* Ir(111), with a quarter layer of O in fcc hollows (2×2), surface Ir atom (bonded to H and 9 Ir; 1.2 Å below the adsorbate-free surface's top heavy atom) beside intact adsorbed SiMe3(NMe2), coverage 0.98 per nm²: PBEsol ΔSCF on r2SCAN+rVV10 geometries (remark: its lab check passed, but had no case like this; at best metastable, as a reacted form is lower) Ir 4f7/2 core-electron binding energy (CEBE) from EF on a scale anchored to one measured line 60.35 eV, Ir 4f7/2 chemical shift referenced to the substrate's own Ir 4f7/2 line -0.46 eV